orthorhombic Ge₂SiN₄ (Imma, no. 74) was studied in r²SCAN+D3(BJ), where its calculated band gap equals 2.9 eV.